Simulation summary

Within DD-PBE0, the interstitial O2 molecule in InGaZnO4 (amorphous, 270 K/ps cooling) (next to a void, where at charge 0 it settles as molecular O2 in the triplet state, both O atoms lacking bonds to metal cations) (remark: a learned potential made the glass; not checked against measurements, and a related check on crystals missed; one site in one model; includes a lasting rearrangement of the glass) is found to have an effective correlation energy U of 0.23 eV. Within HSE06 hybrid DFT, interstitial C near the interface of SiO2 on 4H-SiC(1-100) (3.9 Å into the 4H-SiC from interface 1, bonded to 1 C + 2 Si at charge +2, bonded to 1 C + 3 Si at charge -2) (remark: one site in one model; this method missed its lab check) is found to have an effective correlation energy U (negative for negative-U behavior), charge state +1 of 0.57 eV, an effective correlation energy U (negative for negative-U behavior), charge state 0 of 1.12 eV and an effective correlation energy U (negative for negative-U behavior), charge state -1 of 0.38 eV. Within HISS, an interstitial O2 molecule in amorphous Ga-Zn oxide (Ga:Zn = 1:5) (at a site beside a void where it rests at charge 0 as a triplet O2 molecule, with O bonded to Zn at 2.40 Å, and O bonded to no metal) (remark: a learned potential made the glass; not checked against measurements, and a related check on crystals missed; one site in one model) is found to have an effective correlation energy U of 0.42 eV. Within TASK, an O vacancy near the interface in ZrO2/SiO2/Si(001) (in a-SiO2, 2.2 Å from the Si(001)/SiO2 interface (top Si face, interface 1), site bonded to 2 Si) (remark: one site in one model; not converged with the cell's size; the same calculation in HSE06 missed its lab check) is found to have an effective correlation energy U (negative for negative-U behavior), charge state +1 of 0.66 eV. a Ga vacancy near the interface of Al2O3 on GaN(0001) (1.6 Å deep in GaN from interface 2, the N-polar (000-1) face of GaN in contact with Al2O3, 4-fold N coordinated) was studied in HISS (remark: one site in one model; not converged with the cell's size; the same calculation in HSE06 missed its lab check), where its effective correlation energy U (negative for negative-U behavior), charge state -2 equals 0.68 eV. interstitial oxygen in amorphous indium gallium zinc oxide (In:Ga:Zn = 2:1:1) (site with a peroxide configuration at q = 0, one O bonded to two In (2.12, 2.22 Å), the other to Zn (2.01 Å) and In (2.16 Å)) was studied in HSE06 hybrid DFT (remark: a learned potential made the glass; not checked against measurements, and a related check on crystals missed; a single hole may be bound too weakly; one site in one model), where its effective correlation energy U equals -1.19 eV. Within HSE06 (relaxed in HSE06), nitrogen substituting for oxygen in amorphous indium gallium oxide with In:Ga = 3:1 (site-averaged) (remark: a learned potential made the glass; not checked against measurements, and a related check on crystals missed) is found to have an effective correlation energy U of -0.38 eV.